First-principles data

TaNbMo2 (Fm-3m) was studied in r2SCAN, where its electron-phonon resistivity at 300 K equals 5 μΩ cm. ordered Cs0.5K0.5Na0.5Li0.5Te (Pmm2) was studied in r2SCAN, where its ρ_calc equals 3.505 g/cm^3, its average nearest-neighbor distance equals 3.260 angstrom, its mean separation ⟨d⟩ between sodium and its 4 closest neighbors equals 3.033 angstrom and its mean separation ⟨d⟩ between lithium and its 4 closest neighbors equals 3.033 angstrom.